DFT results

[RPBE ΔSCF on r²SCAN+rVV10 geometries] pristine NiAl(110), surface Al atom (bonded to 6 Ni and 4 Al, and to F of the adsorbate; 0.1 Å above the adsorbate-free surface's top heavy atom) beside intact adsorbed SiMe3F, θ = 1.08 nm⁻² (remark: its lab check passed, but had no case like this; its calibration, in a metal, may not carry over): binding energy Eb of the aluminum 2p3/2 level with respect to the Fermi energy after calibration to one experimental line = 72.90 eV
[r²SCAN ΔSCF on r²SCAN+rVV10 geometries] bare α-Al2O3(0001), surface Al atom (bonded to 3 O, and to Cl of the adsorbate; 0.3 Å above the adsorbate-free surface's top heavy atom) beside reacted SiMeCl3 (split into CH3Cl2Si (on Al and O) and Cl (on Al)), coverage 0.73 per nm² (remark: its lab check passed, but had no case like this; its calibration, in a metal, may not carry over; other products may be lower): BE(Al 2p3/2) relative to E_vac of the surface prior to adsorption (single-line experimental calibration) = 78.87 eV
[r²SCAN ΔSCF on r²SCAN+rVV10 geometries] AlN(101̄0) with one NH₂ on each surface Al atom and one H on each surface N atom, Al atom (in C2H5Al; bonded to C, and to 3 N of the surface) of the adsorbed product of the step N-H* + N-AlEt2* → (N)2AlEt* + C2H6 (earlier: AlEt3 monomer binds at N-H and loses Et as C2H6), θ = 1.08 nm⁻² (remark: its lab check passed, but had no case like this; its calibration, in a metal, may not carry over; the product may have lower forms): BE(Al 2p3/2) relative to E_vac of the surface prior to adsorption (single-line experimental calibration) = 77.47 eV
[RPBE ΔSCF on r²SCAN+rVV10 geometries] half-monolayer (2×1) phase of O in triply coordinated sites on Mo(110), Al atom (in C4H10AlO; bonded to O and C, and to 2 O of the surface) of reacted AlMe2(OiPr) (split into C4H10AlO (on Mo and O) and CH3 (on Mo)), θ = 0.89 nm⁻² (remark: its lab check passed, but had no case like this; its calibration, in a metal, may not carry over; other products may be lower): binding energy Eb of the aluminum 2p3/2 level with respect to the Fermi energy after calibration to one experimental line = 74.10 eV
[RPBE ΔSCF on r²SCAN+rVV10 geometries] bare Al(111), surface Al atom (bonded to 9 Al, and to P of the adsorbate; 0.2 Å above the adsorbate-free surface's top heavy atom) beside intact adsorbed PH3, coverage 0.91 per nm² (remark: its lab check passed, but had no case like this): binding energy Eb of the aluminum 2p3/2 level with respect to the Fermi energy after calibration to one experimental line = 72.94 eV, Al 2p3/2 BE shift from the substrate signal = 0.30 eV
[RPBE ΔSCF on r²SCAN+rVV10 geometries] pristine RuAl(110), surface Al atom (bonded to 6 Ru and 4 Al, and to Ga of the adsorbate; 0.1 Å below the adsorbate-free surface's top heavy atom) beside intact adsorbed GaEt3, θ = 1.00 nm⁻² (remark: its lab check passed, but had no case like this; partly dissociated, with a bond stretched by over 18%; its calibration, in a metal, may not carry over; at best metastable, as a reacted form is lower): binding energy Eb of the aluminum 2p3/2 level with respect to the Fermi energy after calibration to one experimental line = 71.88 eV
[PBEsol ΔSCF on r²SCAN+rVV10 geometries] dried non-crystalline SiO₂ with strained, surface-exposed Si and free OH at an areal density of 1.4 nm⁻², Al atom (in C5H13AlO; bonded to 2 C and O, and to O of the surface) of reacted AlMe2(OiPr) (inserted into a surface Si-O bond), θ = 0.69 nm⁻² (remark: its lab check passed, but had no case like this; one small patch, and a learned potential made the glass; the surface is metastable, as it has a lower form; its calibration, in a metal, may not carry over; other products may be lower): BE(Al 2p3/2) relative to E_vac of the surface prior to adsorption (single-line experimental calibration) = 78.94 eV